First-principles data

Within r²SCAN+D3(BJ), the Tl_In defect in InAg2MgF7 weberite (1 out of 4) is found to have a substitution energy of 3.31 eV. Within r2SCAN, the Se_Cl defect in Rb2GeCl4Br2 (space group I4/mmm) (1 out of 16) is found to have a substitution energy of 2.45 eV. The Sb_Nb defect (5-fold site) in Nb5Ba2O9 (space group P4/mmm) (1 out of 10) was studied in r²SCAN+SOC (remark: doubtful: it includes the strain energy of another functional's geometry), where its substitution energy equals 5.25 eV. The Hf_Mo defect (site 3 of 5) in Mo14WTa (space group P4/mmm) (1 out of 28) was studied in r2SCAN, where its substitution energy equals -0.40 eV. The Ti_Ga defect in gallium sesquitelluride (space group I4_1md) (1 out of 12) was studied in r2SCAN (remark: doubtful: the run may have ended in a false, metastable or unconverged electronic or spin state), where its substitution energy equals -0.06 eV. The As_N defect (next to 4 Al) in Al3Ga2N4P (space group I-4m2) (1 out of 20) was studied in LDA (remark: doubtful: it includes the strain energy of another functional's geometry), where its substitution energy equals 4.45 eV. The Mn_Ge defect in germanium disulphide (space group I-42d) (1 out of 10) was studied in mBEEF (remark: doubtful: it includes the strain energy of another functional's geometry), where its substitution energy equals 0.73 eV. Within r²SCAN+SOC, the Se_Te defect in stannite HgCu2SiTe4 (1 out of 16) (remark: doubtful: it includes the strain energy of another functional's geometry) is found to have a substitution energy of -0.30 eV. V substituting for Hf in HfZrTa4 (space group F-43m) (1 in 4) was studied in PBEsol (remark: doubtful), where its substitution energy equals 1.33 eV. The As_N defect (6-fold site) in ZnMg5N4 (space group Pmmn) (1 out of 16) was studied in PET-OMat-S (machine-learned potential), where its substitution energy equals 1.49 eV. The C_N defect (next to 3 Mo and 3 W) in MoW2TaN4 (space group P-6m2) (1 out of 16) was studied in HSE06 (remark: doubtful: it includes the strain energy of another functional's geometry), where its substitution energy equals -0.06 eV. Within r²SCAN+rVV10, the Zn_Bi defect in eulytite (bismuth orthosilicate) (1 out of 8) is found to have a substitution energy of 2.40 eV. Within HSE06, the Mn_Nb defect (8-fold site) in pentaniobium trisilicide (space group P6_3/mcm) (1 out of 20) is found to have a substitution energy of 1.22 eV. Sb substituting for Te (next to 2 Cd and 2 Zn) in Cd2Zn2SeTe3 (space group P-4m2) (1 in 12) was studied in SevenNet-l3i5+D3(BJ) (machine-learned potential), where its substitution energy equals 1.12 eV. Fe substituting for Ge in ZrGeO4 (space group I41/a) (1 in 8) was studied in LDA (remark: doubtful: it includes the strain energy of another functional's geometry), where its substitution energy equals 2.47 eV. Within HSE06, the Na_Nb defect in β-niobium hemicarbide (space group P-31m) (1 out of 18) (remark: doubtful: it includes the strain energy of another functional's geometry) is found to have a substitution energy of 4.63 eV.